First-principles data

orthorhombic MgHf3Pt2 (#26) | r2SCAN | Hf 5d PDOS per atom integrated over occupied states 3.1 | occupied Hf 5d band center relative to the Fermi level -2.65 eV | Pt 5d PDOS per atom integrated over occupied states 8.8 | occupied Pt 5d band center relative to the Fermi level -4.45 eV